## aqueous [La(H2O)9]³⁺, tricapped trigonal prismatic, singlet
ωB97M-V/SMD//B3LYP-D4 with no outer waters results
lowest Wiberg bond order from La to water: 0.24
highest Wiberg bond order from La to water: 0.26